First-principles data

* ZnPtCe(001) (space group Pnma), film 4.0 angstroms in thickness: r2SCAN+SOC work function 3.26 eV
* Sn4AuPt2 (space group R-3m): DFT-LDA density of states within about 0.2 eV of the Fermi level 0.331 states/eV per atom
* Zn2Ag2Sr(100) (space group P4/nmm), film 8.9 angstroms in thickness: DFT (r2SCAN) work function 3.43 eV
* TlSbF6(100) (space group C2/m), film 3.8 angstroms in thickness: DFT (PBEsol) surface energy 0.07 J/m²
* WLiNa3O5(010) (space group P-1), film 11.4 angstroms in thickness: hybrid DFT (HSE06) computed smallest direct gap 4.298 eV
* GdTaO4 (space group P2/c), C substituting for O (4-fold site), 1 in 16: DFT (r2SCAN) computed widest gap near the Fermi level 2.462 eV, computed gap between filled and empty levels 2.462 eV
* PtNiFe6N2 (space group Fm-3m): SCAN (remark: doubtful: it includes the strain energy of another functional's geometry) energy of mixing from Fe3PtN and Fe3NiN in the Pm-3m structure 1.614 meV/atom
* V2Se3 (space group P21/m), Sb incorporated on the Se sublattice (3-fold site), 1/18 substitution: DFT (PBEsol) substitution energy 1.74 eV
* Zr4IrPt7Ag4 (space group Immm), middle pair: DFT (PBEsol) (remark: doubtful) interaction energy of the pair (negative for attraction) 0.003 eV
* Rh3V(0001) (space group P63/mmc), film 6.4 angstroms in thickness: hybrid DFT (HSE06) density of states within about 0.2 eV of the Fermi level 0.667 states/eV per atom
* GdSi, (010)-oriented slab, ~8 Å thick, outermost Gd replaced by La: hybrid DFT (HSE06) computed band gap 0.00 eV
* NbZrSb(100) (space group Pnma), film 3.7 angstroms in thickness: r2SCAN+SOC (remark: doubtful: it includes the strain energy of another functional's geometry) surface energy 1.95 J/m²
* TiIrGe (space group P-6m2): DFT (PBEsol) elastic constant C13 80.89 GPa, elastic constant C33 363.9 GPa, elastic constant C44 63.05 GPa, Poisson's ratio (Hill average) 0.324, longitudinal speed of sound in a polycrystal 5.258 km/s, transverse speed of sound in a polycrystal 2.681 km/s
* BiSn5Se6 (space group C2/m), Pb incorporated on the Sn sublattice (site 3 of 3), 1/20 substitution: optB88-vdW (remark: doubtful: it includes the strain energy of another functional's geometry) substitution energy -0.37 eV
* IrRhSrGe2 (space group I-4m2), neutral vacancy on the Rh sublattice, 25-atom simulation cell: DFT (r2SCAN) mean outward shift of the defect site's first shell of neighbours -0.228 Å, largest shift of a host atom 0.251 Å
* Al2CuNi3Hf2 (space group P3m1), neutral native Ni interstitial, 32-atom simulation cell: WC density of states within about 0.4 eV of the Fermi level 0.557 states/eV per atom
* Sn5SrTe6(010) (space group C2/m), film 13.5 angstroms in thickness: SevenNet-0 (machine-learned potential) surface energy 0.20 J/m²
* Sn2Ru3S2 (space group R-3m), neutral Sn on the Ru site, 28-atom simulation cell: DFT (PBEsol) density of states within about 0.4 eV of the Fermi level 0.627 states/eV per atom
* Hf2Nb3C2N3 (space group C2/m): PET-OMAD-S (machine-learned potential) volume 11.2 Å³ per atom
* Al4RhMg2Ge2 (space group C2/m), Sn incorporated on the Al sublattice, 1/16 substitution: HSE12s density of states within about 0.4 eV of the Fermi level 0.217 states/eV per atom
* Cd2MgSSe2 (space group Cmc21): DFT (PBEsol) computed band gap 1.37 eV
* BiCuCa (space group P-62m): DFT (PBEsol) energy of formation -0.44 eV per atom
* CoB2O4 (space group C2/c), Ga incorporated on the Co sublattice, 25% Ga substitution: hybrid DFT (HSE06) (remark: not the ground state) computed gap between filled and empty levels 2.351 eV, net spin moment of the cell 8 μB, largest spin moment on one atom 2.545 μB
* La2Cu8AlIn (space group Immm): DFT (r2SCAN) mean distance from Al to its 8 nearest neighbours 2.600 Å